IrV6Ge [Pm-3, #200] by r²SCAN → bulk modulus 224 GPa
InTlI2 [Amm2, #38] by r²SCAN+rVV10 → bulk modulus 19 GPa
AlSrGe3 [I4mm, #107] by r²SCAN → bulk modulus 63 GPa
Y2Ti4Al3N3 [C2/c] by r²SCAN → bulk modulus 139 GPa
AuPdV [I4mm, #107] by r²SCAN → bulk modulus 155 GPa
Zn6Co6La [Immm, #71] by r²SCAN → bulk modulus 117 GPa
Ni4Sb3Te5 [R3] by r²SCAN → bulk modulus 84 GPa
GaCu2Ni9 [P4/mmm, #123] by r²SCAN → bulk modulus 204 GPa
SrAg2Ge2 [I4/mmm] by r²SCAN → bulk modulus 69 GPa
ZnCuPd6 [P4/mmm, #123] by r²SCAN → bulk modulus 175 GPa
PtZnAsO6 [P-31c, #163] by r²SCAN → bulk modulus 162 GPa
IrSrSi [P213, #198] by r²SCAN → bulk modulus 92 GPa
VTiCrTe4 [Cm, #8] by r²SCAN → bulk modulus 51 GPa
Rh5Zr4Mg [P4/mmm, #123] by r²SCAN → bulk modulus 156 GPa
C11H5F4NO [P-1, #2] by r²SCAN+rVV10 → bulk modulus 16 GPa
HoRhIn5 [P4/mmm] by r²SCAN → bulk modulus 81 GPa
Cu3MnSr2Ge4 [P-4m2, #115] by r²SCAN → bulk modulus 75 GPa
Ag2Sc2La [P4/mbm, #127] by r²SCAN → bulk modulus 65 GPa
FeCu2SbO6 [P1, #1] by r²SCAN+U → bulk modulus 178 GPa
Rh3YSi7 [R-3c, #167] by r²SCAN → bulk modulus 167 GPa
Ga12Mo [Im-3m, #229] by r²SCAN → bulk modulus 85 GPa
ScTiCu4Sn2 [P4/mmm] by r²SCAN → bulk modulus 117 GPa
Cu3Pd12Mn [P4/mmm, #123] by r²SCAN → bulk modulus 175 GPa
PBr5 [Pbcm] by r²SCAN+rVV10 → bulk modulus 10 GPa